Within RPBE ΔSCF on r2SCAN+rVV10 geometries, a C atom (in C10H10Hf; bonded to H, 2 C and Hf; one of 7 alike) of reacted HfCp2Me2 (split into C10H10Hf (on W) and 2 × CH3 (on W)) on pristine W(110) (coverage 0.88 per nm²) (remark: not checked against measurements; other products may be lower) is found to have a core-level C 1s binding-energy shift (relative to C bonded to H, 2 C and Hf in gaseous HfCp2Me2, after adding the adsorbate-free surface's work function) of -0.75 eV.
A C atom (bonded to O and Ru, and to 3 Mo of the surface) of intact adsorbed tricarbonyl(1,3-cyclohexadiene)ruthenium on Mo(110) slab with a p(2×1) array of O adatoms in threefold-coordinated hollows (½ monolayer) (coverage 0.89 per nm²) was studied in RPBE ΔSCF on r2SCAN+rVV10 geometries (remark: not checked against measurements; at best metastable, as a reacted form is lower), where its core-level C 1s binding-energy shift (relative to C bonded to O and Ru in gaseous Ru(chd)(CO)3, after adding the adsorbate-free surface's work function) equals -3.04 eV.
Within RPBE ΔSCF on r2SCAN+rVV10 geometries, a C atom (bonded to 3 H and Al) of intact adsorbed AlMe2(OiPr) on bare Rh(111) (coverage 1.01 per nm²) (remark: not checked against measurements; partly dissociated, with a bond stretched by over 18%; at best metastable, as a reacted form is lower) is found to have a C 1s XPS chemical shift from C bound to 3 H and one Al in gas-phase (CH3)2AlOCH(CH3)2, with the work function of the surface before adsorption added of -1.28 eV.
A C atom (bonded to 3 H and N; C-N 1.45 Å; one of 7 alike) of intact adsorbed Zr(NMe2)4 on amorphous Si3N4 with NH2 and NH surface densities of 4.3 and 4.3 nm⁻², respectively (coverage 0.86 per nm²) was studied in r2SCAN ΔSCF on r2SCAN+rVV10 geometries (remark: not checked against measurements; one small patch, and a learned potential made the glass; the surface is metastable, as it has a lower form; partly dissociated, with a bond stretched by over 18%; a bond of the surface opens), where its binding-energy shift of the C 1s photoelectron peak relative to the C site bonded to 3 H and N in the gas-phase TDMAZ precursor equals -0.67 eV, its initial-state ΔBE of C 1s (reference: C bonded to 3 H and N in Zr(NMe2)4 vapor) equals 0.22 eV and its final-state (screening) part of the C 1s shift (relative to C bonded to 3 H and N in gaseous Zr(NMe2)4) equals -0.89 eV.
Within HSE06 ΔSCF on r2SCAN geometries, a pair made of C on the S site and the S vacancy in molybdenite (MoS2) (P63/mmc, No. 194) (2H polytype, at the measured lattice, charge 0, atom: C with 3 Mo at 1.96 Å, part of the defect) (remark: such values missed their lab check) is found to have a C 1s core-level binding energy shift relative to substitutional C on the S site in charge state -2 of 1.86 eV.
Within HSE06 ΔSCF on r2SCAN+rVV10 geometries, a C atom (in a molecule with no bond to the surface; bonded to 3 H and C; C-C 1.52 Å; one of 2 alike) of intact adsorbed Zr(NEtMe)4 on non-crystalline SiO2 carrying 4.1 OH per nm² of surface (coverage 0.69 per nm²) (remark: not checked against measurements; one small patch, and a learned potential made the glass; the surface is metastable, as it has a lower form; at best metastable, as a reacted form is lower) is found to have a core-level C 1s binding-energy shift (relative to C bonded to 3 H and C in gaseous Zr(NEtMe)4) of 0.04 eV.
A C atom (in C2H4O2; bonded to 3 H and C) of reacted acetic acid (inserted into a surface Ge-Si bond) on Si0.5Ge0.5(100) with OH and H coadsorbed at the Si and Ge sites, respectively, of every dimer, on alternate sides of the row (coverage 0.82 per nm²) was studied in r2SCAN ΔSCF on r2SCAN+rVV10 geometries (remark: not checked against measurements; one random arrangement of the alloy; other products may be lower), where its C 1s core-electron binding energy shift (ΔCEBE) relative to C bound to 3 H and C in an isolated AcOH molecule equals -2.18 eV, its C 1s chemical shift in the initial-state approximation, referenced to carbon bonded to 3 H and one C in the free AcOH molecule equals -0.33 eV and its relaxation contribution to the C 1s chemical shift, referenced to carbon bonded to 3 H and one C in the free AcOH molecule equals -1.85 eV.
Within RPBE ΔSCF on r2SCAN+rVV10 geometries, a C atom (in C2H5; bonded to 2 H and C, and to Si of the surface) of reacted GaEt3 (split into C4H10Ga (on Si and Ti) and C2H5 (on Si and Ti)) on clean (001) face of TiSi2 in the C54 structure (coverage 0.64 per nm²) (remark: not checked against measurements; the thin slab distorts; the surface is metastable, as it has a lower form; other products may be lower) is found to have a core-level C 1s binding-energy shift (relative to C bonded to 2 H, C and Ga in gaseous GaEt3, after adding the adsorbate-free surface's work function) of -1.52 eV.
Within RPBE ΔSCF on r2SCAN+rVV10 geometries, a C atom (in C5CrO5; bonded to O and Cr; one of 4 alike) of reacted Cr(CO)6 (split into C5CrO5 (on Ni and Si) and CO (on Ni)) on clean NiSi(010) (Pnma setting, b the shortest axis) (coverage 0.89 per nm²) (remark: not checked against measurements; the thin slab distorts; the surface is metastable, as it has a lower form; other products may be lower) is found to have a C 1s BE shift (adsorbate-free surface WF added, ref. C bound to O and Cr in Cr(CO)6 gas) of -2.60 eV.
Within r2SCAN ΔSCF on r2SCAN+rVV10 geometries, a C atom (bonded to 2 H and C, and to 2 Ru of the surface) of intact adsorbed C2H4 on pristine RuAl(110) (coverage 1.00 per nm²) (remark: not checked against measurements) is found to have a C 1s core-level shift relative to C bonded to 2 H and one C in gas-phase C2H4 after adding the work function of the adsorbate-free surface of -1.63 eV, an initial-state C 1s CLS vs C bonded to 2 H and C in C2H4(g), with the adsorbate-free surface work function Φ added of 1.91 eV and a final-state contribution to the C 1s core-level shift relative to C bonded to 2 H and C in gas-phase C2H4 after adding the work function of the adsorbate-free surface of -3.54 eV.
A C atom (bonded to 2 H, C and S) of intact adsorbed BuSH on bare Cu(111) (coverage 1.14 per nm²) was studied in r2SCAN ΔSCF on r2SCAN+rVV10 geometries (remark: not checked against measurements), where its core-level C 1s binding-energy shift (relative to C bonded to 2 H, C and S in gaseous BuSH, after adding the adsorbate-free surface's work function) equals -1.07 eV, its initial-state part of the C 1s shift (relative to C bonded to 2 H, C and S in gaseous BuSH, after adding the adsorbate-free surface's work function) equals 1.34 eV and its final-state (screening) part of the C 1s shift (relative to C bonded to 2 H, C and S in gaseous BuSH, after adding the adsorbate-free surface's work function) equals -2.41 eV.
A C atom (bonded to 2 H and 2 C; one of 2 alike) of intact adsorbed BuOH on hydroxylated m-HfO2(-111) with terminal and bridging OH coverages of 2.3 and 2.3 nm⁻² (coverage 0.76 per nm²) was studied in r2SCAN ΔSCF on r2SCAN+rVV10 geometries (remark: not checked against measurements), where its core-level C 1s binding-energy shift (relative to C bonded to 2 H and 2 C in gaseous BuOH, 1.51 and 1.52 Å from its heavy neighbours) equals 0.00 eV, its initial-state part of the C 1s shift (relative to C bonded to 2 H and 2 C in gaseous BuOH, 1.51 and 1.52 Å from its heavy neighbours) equals 1.08 eV and its final-state (screening) part of the C 1s shift (relative to C bonded to 2 H and 2 C in gaseous BuOH, 1.51 and 1.52 Å from its heavy neighbours) equals -1.08 eV.
Within RPBE ΔSCF on r2SCAN+rVV10 geometries, a C atom (bonded to 3 H and C) of intact adsorbed MeCHO on pristine Co(0001) (coverage 1.19 per nm²) (remark: not checked against measurements) is found to have a core-level C 1s binding-energy shift (relative to C bonded to 3 H and C in gaseous MeCHO, after adding the adsorbate-free surface's work function) of -2.07 eV.
Within PBEsol ΔSCF on r2SCAN geometries, Ti on the Si site in 4H-CSi (P63mc, No. 186) (4H polytype, charge 0, on the Si site with 4 C at 1.88 to 1.89 Å, atom: C with 4 Si at 1.90 to 1.91 Å, 3.1 Å from the defect) (remark: such values missed their lab check) is found to have a C 1s BE shift referenced to the same crystallographic site in the pristine host of 0.08 eV and a C 1s BE shift referenced to the mean over C sites in the pristine host of 0.11 eV.
Within HSE06 ΔSCF on r2SCAN+rVV10 geometries, a C atom (in C2H6N; bonded to 3 H and N; one of 2 alike) of the adsorbed product of the step SiMe2(NMe2)2 → SiMe2(NMe2)* + NMe2* on bare α-Al2O3(0001) (coverage 0.73 per nm²) (remark: not checked against measurements; the product may have lower forms) is found to have a C 1s XPS chemical shift vs. C bonded to 3 H and one N in gas-phase BDMADMS of -1.40 eV.
Within HSE06 ΔSCF on r2SCAN geometries, a pair made of Al on the Hf site and C on the O site in monoclinic HfO4Zr (Pc, No. 7) (polar orthorhombic phase, Hf and Zr in alternate (001) planes, charge +3, on the O site with 2 Hf at 2.04 to 2.13 Å and 1 Zr at 2.17 Å, atom: C with 2 O at 1.29 to 1.31 Å and 1 Al at 1.96 Å, part of the defect) (remark: such values missed their lab check) is found to have a C 1s core-level binding energy shift relative to substitutional C on the O site in charge state -2 of 8.98 eV.
Within r2SCAN ΔSCF on r2SCAN+rVV10 geometries, a C atom (in CH3Cl2Si; bonded to 3 H and Si) of reacted SiMeCl3 (split into CH3Cl2Si (on Ir) and Cl (on Ir)) on pristine Ir(111) (coverage 0.98 per nm²) (remark: not checked against measurements; other products may be lower) is found to have a core-level C 1s binding-energy shift (relative to C bonded to 3 H and Si in gaseous SiMeCl3, after adding the adsorbate-free surface's work function) of -1.77 eV, an initial-state part of the C 1s shift (relative to C bonded to 3 H and Si in gaseous SiMeCl3, after adding the adsorbate-free surface's work function) of 0.25 eV and a final-state (screening) part of the C 1s shift (relative to C bonded to 3 H and Si in gaseous SiMeCl3, after adding the adsorbate-free surface's work function) of -2.02 eV.
Within HSE06 ΔSCF on r2SCAN+rVV10 geometries, a C atom (in C2H5O3Zn; bonded to 2 H, O and C) of the adsorbed product of the step O-ZnEt* + O3 → O-Zn(OOOEt)* (earlier: ZnEt2 binds at O-H and loses Et as C2H6) on hydroxylated w-ZnO(0001) with a bridging OH coverage of 5.6 nm⁻² (coverage 0.92 per nm²) (remark: not checked against measurements; the slab has an unscreened polarization field; the product may have lower forms) is found to have a core-level C 1s binding-energy shift (relative to C bonded to 3 H and C in gaseous ZnEt2) of -0.52 eV.
Within PBEsol ΔSCF on r2SCAN+rVV10 geometries, a C atom (bonded to H, 2 C and Mg, and to Ru of the surface) of intact adsorbed MgCp2 on Ru(0001), with a quarter layer of O in hcp hollows (2×2) (coverage 0.99 per nm²) (remark: not checked against measurements; partly dissociated, with a bond stretched by over 18%) is found to have a core-level C 1s binding-energy shift (relative to C bonded to H, 2 C and Mg in gaseous MgCp2, after adding the adsorbate-free surface's work function) of -0.80 eV.
A C atom (in C6H19N2Si, which has no bond to the surface; bonded to 3 H and N; C-N 1.46 Å) of reacted SiMe2(NMe2)2 (turned into C6H19N2Si (with H from the slab, with no bond to the surface)) on surface-hydroxylated anatase TiO2(001) (4.7 OH_t/nm²) (coverage 0.78 per nm²) was studied in HSE06 ΔSCF on r2SCAN+rVV10 geometries (remark: not checked against measurements; the real surface's full reconstruction is left out; other products may be lower), where its C 1s XPS chemical shift vs. C bonded to 3 H and one N in gas-phase BDMADMS equals 0.17 eV.
Within r2SCAN ΔSCF on r2SCAN+rVV10 geometries, a C atom (bonded to 3 H and N; one of 10 alike) of intact adsorbed Ta(NMe2)5 on bare a-InGaZnO4 surface (coverage 0.86 per nm²) (remark: not checked against measurements; one small patch, and a learned potential made the glass; partly dissociated, with a bond stretched by over 18%; at best metastable, as a reacted form is lower; a bond of the surface opens) is found to have a core-level C 1s binding-energy shift (relative to C bonded to 3 H and N in gaseous Ta(NMe2)5) of 0.59 eV, an initial-state part of the C 1s shift (relative to C bonded to 3 H and N in gaseous Ta(NMe2)5) of 1.40 eV and a final-state (screening) part of the C 1s shift (relative to C bonded to 3 H and N in gaseous Ta(NMe2)5) of -0.81 eV.
Within PBEsol ΔSCF on r2SCAN+rVV10 geometries, a C atom (bonded to 2 H, C and Ga; C-C 1.52 Å, C-Ga 2.10 Å; one of 2 alike) of intact adsorbed GaEt3 on pristine NiAl(110) (coverage 1.08 per nm²) (remark: not checked against measurements; at best metastable, as a reacted form is lower) is found to have a core-level C 1s binding-energy shift (relative to C bonded to 2 H, C and Ga in gaseous GaEt3, after adding the adsorbate-free surface's work function) of -1.34 eV.
A C atom (in C2H6N; bonded to 3 H and N; one of 2 alike) of the adsorbed product of the step Hf(NMe2)4 → Hf(NMe2)3* + NMe2* on clean Ge(100)-p(2×2) with buckled dimers (coverage 0.78 per nm²) was studied in PBEsol ΔSCF on r2SCAN+rVV10 geometries (remark: not checked against measurements; the product may have lower forms), where its C 1s core-electron binding energy shift (ΔCEBE) relative to C coordinated by 3 H and one N in the free TDMAH molecule equals -1.02 eV.
Within HSE06 ΔSCF, a C atom (bonded to 4 Si at 1.85 to 1.90 Å; 3.4 Å from the defect's centre; 0.7 Å into the 4H-SiC from the interface at the C face (000-1) of 4H-SiC) at interstitial H (charge -1; 1.7 Å into the amorphous SiO2 from the interface at the C face (000-1) of 4H-SiC) in a stack of SiO2 on the polar planes of SiC (4H polytype) (remark: atoms' shifts narrowly missed their lab check; one small model of the interface; atoms move off their sites) is found to have a defect-induced shift in the C 1s binding energy of the same atom of -0.78 eV.
A C atom (bonded to O, and to Ti of the surface) of intact adsorbed CO on pristine TiN(100) (coverage 0.86 per nm²) was studied in RPBE ΔSCF on r2SCAN+rVV10 geometries (remark: not checked against measurements), where its BE(C 1s) + Φ(adsorbate-free surface) − BE(C 1s, C bonded to O in CO gas) equals -7.98 eV.
A C atom (bonded to H, 2 C and Mg; one of 4 alike) of intact adsorbed MgCp2 on clean Si(100)-p(2×2) with buckled dimers (coverage 0.85 per nm²) was studied in r2SCAN ΔSCF on r2SCAN+rVV10 geometries (remark: not checked against measurements; partly dissociated, with a bond stretched by over 18%; less sure, as electrons probably drifted into a level that the hole pulls down), where its ΔBE(C 1s) vs. C bonded to H, 2 C and Mg in MgCp2(g) equals -0.17 eV and its final-state (screening) part of the C 1s shift (relative to C bonded to H, 2 C and Mg in gaseous MgCp2) equals -2.18 eV.
Within PBEsol ΔSCF on r2SCAN+rVV10 geometries, a C atom (in C4F5; bonded to 2 F and C, and to Si of the surface; one of 2 alike) of reacted hexafluorobutadiene (split into C4F5 (on Co and Si) and F (on Si)) on clean Si-Co-Si trilayer-terminated CoSi2(111) (coverage 0.91 per nm²) (remark: not checked against measurements; other products may be lower) is found to have a C 1s core-level shift relative to C bonded to 2 F and one C in gas-phase C4F6 after adding the work function of the adsorbate-free surface of -3.39 eV.
Within r2SCAN ΔSCF on r2SCAN+rVV10 geometries, a C atom (in C2H6Al; bonded to 3 H and Al, and to Al of the surface) of reacted AlMe3 (split into C2H6Al (on Al and N) and CH3 (on Al)) on pristine AlN(10-10) (coverage 1.08 per nm²) (remark: not checked against measurements; other products may be lower) is found to have a C 1s core-electron binding energy shift (ΔCEBE) relative to C attached to 3 H and Al in an isolated Al(CH3)3 molecule of -0.48 eV, a C 1s BE shift (initial-state only, vs. C bound to 3 H and Al in Me3Al gas) of 1.02 eV and a final-state (screening) part of the C 1s shift (relative to C bonded to 3 H and Al in gaseous AlMe3) of -1.50 eV.
A pair made of N on a lattice site and Si on a lattice site in cubic diamond (C) (charge +1, atom: C with 3 C at 1.52 to 1.55 Å and 1 N at 1.54 Å, 1.5 Å from the defect) was studied in r2SCAN ΔSCF (remark: such values missed their lab check), where its C 1s binding energy shift with respect to the pristine bulk equals 2.24 eV, its initial-state contribution to the C 1s core-level shift relative to the perfect crystal equals 2.29 eV and its final-state term of the C 1s CLS (referenced to the defect-free bulk) equals -0.05 eV.
Within HSE06 ΔSCF on r2SCAN+rVV10 geometries, a C atom (in C2F3O2; bonded to 3 F and C) of reacted CF3COOH (split into C2F3O2 (on Zr) and H (on O)) on hydroxylated monoclinic ZrO2 (-111) facet with 4.5 μ-OH groups per nm² (coverage 0.75 per nm²) (remark: not checked against measurements; other products may be lower; less sure, as electrons probably drifted into a level that the hole pulls down) is found to have a C 1s core-electron binding energy shift (ΔCEBE) relative to C bound to 3 F and C in an isolated CF3COOH molecule of -1.59 eV.